Simulation summary

With r²SCAN with semicore states, we obtain for a Zn atom (bonded to 4 O at 1.96 to 2.02 Å) in amorphous InGaZnO4 of low density (5.24 g/cm³) (defect-free, quenched sample 4) (remark: such values missed their lab check; a learned potential made the glass; the sign means little, as η is near 1) a quadrupole coupling C_Q of ⁶⁷Zn of 15.1 MHz.
With HSE06 on r²SCAN geometries, we obtain for a Zn atom (bonded to 4 O; 3.84 Å from the defect) at interstitial H (charge -1; as H on metal; nearest metals Zn at 1.5 Å, Zn at 1.9 Å, Zn at 2.3 Å, In at 2.7 Å and Zn at 3.3 Å) in amorphous indium gallium zinc oxide with an atomic ratio of In:Ga:Zn = 2:1:2 (remark: such values missed their lab check; a learned potential made the glass; usually not the lowest form at this charge; includes a lasting rearrangement of the glass) a quadrupole coupling C_Q of ⁶⁷Zn of 28.9 MHz.
Calculations on a Zn atom (bonded to 4 O; to 5 O without the defect; 2.04 Å from the defect) at an O vacancy (charge 0; the missing O was bonded to 1 Ga and 3 Zn; nearest metals Zn at 1.4 Å, Ga at 1.6 Å, Zn at 2.0 Å, Zn at 2.0 Å and Ga at 3.1 Å) in amorphous indium gallium zinc oxide with an atomic ratio of In:Ga:Zn = 1:3:2 with LAK on r²SCAN geometries (remark: such values missed their lab check; a learned potential made the glass) yield a quadrupole coupling C_Q of ⁶⁷Zn of 24.9 MHz.
Calculations on a Zn atom (bonded to 4 O; 2.47 Å from the defect) at interstitial H (charge -1; as a hydroxyl; nearest metals Zn at 2.5 Å, In at 2.5 Å, Zn at 2.6 Å, Zn at 2.6 Å and In at 2.7 Å) in amorphous indium gallium zinc oxide with an atomic ratio of In:Ga:Zn = 1:1:4 with DFT (r2SCAN) (remark: such values missed their lab check; a learned potential made the glass; it may ionize in a larger cell; metals trap two of the electrons, and in HSE06 such forms are almost never as stable as charge +1; includes a lasting rearrangement of the glass) yield a quadrupole coupling C_Q of ⁶⁷Zn of 36.7 MHz and a field-gradient asymmetry η of 0.26.
Calculations on a Zn atom (bonded to 3 O; to 4 O without the defect; 2.13 Å from the defect) at an O vacancy holding one H (charge -1; as H on metal; the missing O was bonded to 1 In and 3 Zn; nearest metals In at 1.4 Å, Zn at 1.8 Å, Zn at 2.1 Å, Zn at 2.7 Å and Zn at 3.3 Å) in a-InZnO (In:Zn = 1:3) with DFT (r2SCAN) (remark: such values missed their lab check; a learned potential made the glass; it may ionize in a larger cell; metals trap two of the electrons, and in HSE06 such forms are almost never as stable as charge +1) yield a quadrupole coupling C_Q of ⁶⁷Zn of 28.3 MHz and a field-gradient asymmetry η of 0.57.
Calculations on a Zn atom (bonded to 5 O; to 4 O without the defect; 2.15 Å from the defect) at an O vacancy (charge +2; the missing O was bonded to 2 In and 2 Zn; nearest metals Zn at 2.1 Å, In at 2.4 Å, In at 2.5 Å, Zn at 2.5 Å and In at 3.2 Å) in amorphous indium gallium zinc oxide with an atomic ratio of In:Ga:Zn = 3:1:2 with HSE06 on r²SCAN geometries (remark: such values missed their lab check; a learned potential made the glass) yield a quadrupole coupling C_Q of ⁶⁷Zn of 13.8 MHz.
Calculations on a Zn atom (bonded to 4 O at 1.98 to 2.01 Å) in a-GaZnO (Ga:Zn = 1:2) (pristine, quenched model 2) with LAK on r²SCAN geometries (remark: such values missed their lab check; a learned potential made the glass) yield a quadrupole coupling C_Q of ⁶⁷Zn of -15.7 MHz.
Calculations on a Zn atom (bonded to 4 O at 1.91 to 2.05 Å) in amorphous In-Ga-Zn oxide (In:Ga:Zn = 1:3:6) (defect-free, quenched sample 3) with LAK on r²SCAN geometries (remark: such values missed their lab check; a learned potential made the glass) yield a quadrupole coupling C_Q of ⁶⁷Zn of 19.1 MHz.